First-principles data

ωB97M-V//ωB97X-D3(BJ) run on the gas-phase dissociative electron attachment e⁻ + i-C3F7 → CF3CF + CF3⁻, parent molecule: heptafluoroisopropyl radical (remark: not checked against measurements) finished: minimum energy thermochemically required for the reaction at 0 K = 1.89 eV
transition-state theory on HSE06-D3(BJ)//r²SCAN+rVV10 run on α-Al₂O₃ (0001) surface without adsorbates, etch step Br2(g) → Br (on 1 Al) + Br (on 1 O) (Br2 breaking its Br-Br bond), simulation cell of 1.37 nm² (remark: not checked against measurements) finished: log10(r/s⁻¹) for barrier crossing per vacant site from the gas at 1 Torr and 600 °C = 3.7, log10 k (k in s⁻¹, reaction from the adsorbed state, 25 °C) = 6.2, log10 k (k in s⁻¹, reaction from the adsorbed state, 250 °C) = 8.9, log10 k (k in s⁻¹, reaction from the adsorbed state, 600 °C) = 10.3
rev-vdW-DF2 run on Al/Ni-terminated NiAl(110) with one Al atom 4.2 Å below the surface replaced by Br finished: perpendicular height of bromine measured from the outermost atoms of the clean surface = -4.06 angstrom, distance of Br from the ideal lattice position = 0.11 angstrom, nearest-neighbor Br–Ni distance = 2.57 angstrom, nearest-neighbor Br–Al distance = 2.91 angstrom, Bader charge on Br = -0.47 e, maximum host-atom displacement = 0.18 angstrom
r²SCAN-D4//ωB97X-D3(BJ) run on gas-phase dissociative ionization e⁻ + HfF4(PMe3) → HfF3(PMe3)⁺ + F + 2 e⁻ (remark: not checked against measurements) finished: minimum energy thermochemically required for the reaction at 0 K = 12.21 eV